Within ωB97M-V//ωB97X-D3(BJ), gaseous SnH2Cl2 (name: dichlorodihydridotin) is found to have a ΔE_relax (cation, neutral geometry → cation geometry) of -0.71 eV.
Within r2SCAN+rVV10, Al,Ga-codoped polar orthorhombic (Pca2_1) Hf0.5Zr0.5O2 with Al on 6.25% and Ga on 6.25% of the cation sites and compensating vacancies on 3.12% of the O sites (stress-free, one quasi-random Hf14Zr14Al2Ga2O62 cell) (remark: the polar phase is strongly distorted) is found to have a V per cation of 33.20 Å^3 and an average anion off-centering along the polar direction, relative to the fluorite sites of 0.188 Å.
Within r2SCAN+rVV10, one NH3 molecule in a-SiC:H with 42 at.% H (modeled as Si40C44H60) (remark: not checked against measurements; the glass is a bond-switching model) is found to have an E(host + gas) − E(host) − E(free gas) at the most stable site (median of 5 cells) of -0.37 eV and a dissolution energy at the most favorable site including zero-point energy (referenced to the free gas, negative for binding, median across 5 cells) of -0.25 eV.
Within LAK on r2SCAN geometries, an O atom (bonded to 1 Ga and 2 Zn; 3.64 Å from the defect) at an O vacancy (charge +2; the missing O was bonded to 2 In and 2 Zn; nearest metals Zn at 2.2 Å, In at 2.3 Å, In at 2.4 Å, Zn at 2.5 Å and Zn at 3.4 Å) in InGaZnO4 in the amorphous phase (remark: such values missed their lab check; a learned potential made the glass) is found to have a ¹⁷O QCC (C_Q) of 4.67 MHz.
Within ωB97X-D3(BJ), gaseous GaH(OH)⁺ (singlet, cation of: hydrido(hydroxo)gallium) is found to have a distance from the gallium centre to a ligand hydrogen atom of 1.506 Å, a Ga-O internuclear distance of 1.692 Å and a H-Ga-O bond angle of 173 °.
Within transition-state theory on r2SCAN+rVV10, the reaction O-H* + HfCp(NMe2)3 → O-Hf(C5H5)(NMe2)2* + HNMe2 (HfCp(NMe2)3 = (cyclopentadienyl)tris(dimethylamido)hafnium) at a full inhibitor layer of (dimethylamino)trimethylsilane (bound by SiMe3(NMe2) + H* → SiC3H9* + C2H7N; 2.5 per nm²), less one molecule per cell, on a-HfO2 (6.7 OH/nm²) (1.19 nm² cell, gas at 10 Pa) (remark: not checked against measurements; one patch of a glass that a learned potential made; with estimated vibrations) is found to have a lg(r_net / s⁻¹) per site, competing pathways excluded, T = 150 °C of -3.4, a lg(r_net / s⁻¹) per site, competing pathways excluded, T = 250 °C of -4.2 and a lg(r_net / s⁻¹) per site, competing pathways excluded, T = 350 °C of -4.7.
Substitutional gold on the titanium site in titanium trialuminide [I4/mmm, #139] (rich limits set by the pure elements or spontaneous vacancies, ignoring other compounds) was studied in r2SCAN (remark: not checked against measurements), where its Au impurity formation energy in the Ti-rich limit, referenced to bulk Au equals 1.77 eV and its Au impurity formation energy in the Al-rich limit, referenced to bulk Au equals 0.04 eV.
Within HSE06 on r2SCAN geometries, an O atom (bonded to 3 Ga and 1 Zn at 1.95 to 2.21 Å) in amorphous gallium zinc oxide with an atomic Ga:Zn ratio of 5:1 (defect-free, quenched sample 1) (remark: such values missed their lab check; a learned potential made the glass) is found to have a ¹⁷O QCC (C_Q) of 3.33 MHz.
Within RPBE on r2SCAN geometries, Ag on Ta's site in TaC [Fm-3m] (rich limits set by the pure elements or spontaneous vacancies, ignoring other compounds) (remark: not checked against measurements) is found to have an Ag impurity formation energy in the Ta-rich limit, referenced to bulk Ag of 4.68 eV and an Ag impurity formation energy in the C-rich limit, referenced to bulk Ag of 4.26 eV.
Within harmonic transition-state theory on RPBE//rev-vdW-DF2, AlHF2* → AlHF* + F* on Ru(0001) is found to have a log10 of the forward rate constant in s⁻¹ at 200 °C of 2.1, a log10 of the forward rate constant in s⁻¹ at 300 °C of 4.1, a log10 of the forward rate constant in s⁻¹ at 400 °C of 5.4, a log10 k_b (s⁻¹ per site, unit coverages) at 300 °C of 11.4 and a log10 of the reaction probability per gas-surface collision at 300 °C of 0.0.
A surface Si atom (bonded to 3 O, and to 2 O of the adsorbate; 1.4 Å below the adsorbate-free surface's top heavy atom) beside reacted acetylacetone (enol) (split into C5H7O2 (on Si) and H (on O)) on dehydrated a-SiO2 (strained, exposed Si sites, 1.4 free OH nm⁻²) (coverage 0.69 per nm²) was studied in PBEsol ΔSCF on r2SCAN+rVV10 geometries (remark: its lab check passed, but had no case like this; one small patch, and a learned potential made the glass; the surface is metastable, as it has a lower form; other products may be lower), where its Si 2p3/2 core ionization energy (relative to the vacuum level of the surface with no adsorbate, calibrated using one experimental peak) equals 109.08 eV and its silicon 2p3/2 core-electron binding energy shift (ΔCEBE) from the same level in the substrate equals 0.50 eV.
Within binary-encounter-Bethe (BEB) theory on Hartree-Fock orbitals with an ωB97M-V threshold, gaseous TaF4(OiPr) (name: tetrafluoro(isopropoxo)tantalum) (remark: not checked against measurements; Hartree-Fock's electronic state may differ from DFT's) is found to have a k_ion (Maxwellian electrons, k_BT = 2 eV) of 7.9e-17 m³/s, a k_ion (Maxwellian electrons, k_BT = 3 eV) of 9.9e-16 m³/s, a k_ion (Maxwellian electrons, k_BT = 5 eV) of 9.7e-15 m³/s and a k_ion (Maxwellian electrons, k_BT = 10 eV) of 7.1e-14 m³/s.
Within rev-vdW-DF2//r2SCAN+rVV10, the reaction Hf(NEtMe)4 → Hf(NEtMe)3* + NEtMe* (dissociative adsorption) on bare TiN(100) (1.16 nm² cell) (remark: not checked against measurements; its electronic state is in doubt) is found to have an energy of adsorption before reaction, with negative values for bound states of -2.30 eV.
Within r2SCAN, Cu on Hf's site in HfZrO4 [Pc] (net spin 4 μB at charge +1 and 3 μB at charge 0) (remark: one charge is never the lowest (negative U); the same atoms are lower as another defect; the spin is unsure; one charge would lose its carrier to a band; such energies were too low in their lab check) is found to have a classical (Franck-Condon) emission energy for radiative electron capture at charge +1 of 3.99 eV.
Ga/1T-HfSe2 monolayer with one upper-face Se monovacancy (one Ga atom, no substrate) (where it lands from above) was studied in r2SCAN+rVV10 (remark: the spin state depends on the k-mesh), where its local magnetic moment on the Ga atom from Hirshfeld partitioning equals 0.47 μ_B and its total spin magnetic moment equals 3 μ_B.
Within PBEsol, substitutional palladium on the indium site in bixbyite indium oxide [Ia-3, #206] (S6-symmetric In site, charge +1) is found to have a minimum principal value of the onsite force-constant tensor Φ_ii of the palladium atom of 28.9 eV/Å², a Pd self-force constant in the principal direction of intermediate stiffness of 35.4 eV/Å² and an on-site force constant of Pd along the stiffest direction of 35.4 eV/Å².
Within r2SCAN+rVV10, the reaction NMe2* → MeN=CH2* + H* (ligand's decomposition on a metal; following HNMe2 → NMe2* + H) on bare Rh(111) (0.99 nm² cell) (remark: r2SCAN+rVV10's magnetism here may be an artefact) is found to have a Bader net atomic charge on the reacting C atom, transition state of 0.24 e, a Bader net atomic charge on the reacting N atom, transition state of -0.97 e and a Bader net atomic charge on the reacting H atom, transition state of 0.05 e.
the dissociation step MoO2(NH3)Cl2(ad) → MoO2Cl2(ad) + NH3(ad) on β-Mo2N(001) with mixed Mo/N termination was studied in r2SCAN+rVV10//rev-vdW-DF2 (remark: the same calculation in rev-vdW-DF2 missed its lab check), where its activation energy (E_a) relative to the adsorbed reactant state equals 0.98 eV.
a single Mo adatom on one layer of pseudomorphic Co on Cu(100) was studied in transition-state theory on PBEsol (remark: not checked against measurements; the adatom is metastable, as it's lower once it enters or rearranges the surface; the added element's arrangement is assumed), where its hopping rate per path in the easiest direction at 25 °C equals 0.0015 s⁻¹, its hopping rate per path in the easiest direction at 100 °C equals 1.7 s⁻¹, its hopping rate per path in the easiest direction at 250 °C equals 4800 s⁻¹ and its hopping rate per path in the easiest direction at 400 °C equals 400000 s⁻¹.
InP:S (F-43m, N_S = 3.1×10²⁰ cm⁻³, 1.56% of P sites) (periodic array of neutral dopants, at the undoped r2SCAN+rVV10 lattice, no spin-orbit coupling) was studied in r2SCAN (remark: not checked against measurements), where its number of conduction-band electrons per donor equals 1.
gaseous GeH2(vinyl)⁺ (singlet, cation of: dihydrido(vinyl)germanium) was studied in ωB97X-D3(BJ), where its distance from the germanium centre to a ligand hydrogen atom equals 1.518 Å, its distance from the germanium centre to a ligand carbon atom equals 1.860 Å, its minimum bond angle θ(C–Ge–H) equals 118 °, its ∠(C–Ge–H)_max equals 123 ° and its H–Ge–H interatomic angle equals 119 °.
calcium-doped ZrO2 in the polar Pca2_1 phase, Ca on 6.25% of cation sites with compensating V_O on 3.12% of O sites (stress-free, one quasi-random Zr30Ca2O62 cell) was studied in r2SCAN+rVV10 (remark: the polar phase is strongly distorted), where its effective coordination number around Ca equals 6.9, its average bond length of Ca equals 2.373 Å, its effective coordination number around Zr equals 6.6, its average bond length of Zr equals 2.143 Å, its effective coordination number around O equals 3.4 and its average bond length of O equals 2.150 Å.
GaN (wurtzite), Ca content 25% and Si content 25% of cation sites (stress-free, one quasi-random Ga24Ca12Si12N48 cell, single domain) was studied in r2SCAN+rVV10, where its clamped-ion term e33^(0) equals -0.65 C/m², its e33, ionic part equals 1.91 C/m² and its C33 (clamped-ion) equals 392 GPa.
Substitutional iron on the silicon site in beta-silicon nitride (charge -2, spin 2, about Cs symmetry, nucleus: Si with 4 N at 1.65 to 1.76 Å, 3.02 Å from the atom with the most spin, mean of 2 alike) was studied in DD-PBE0 on HSE06 geometries, where its N↑ − N↓ in the atom's Voronoi cell equals 0.007 electrons.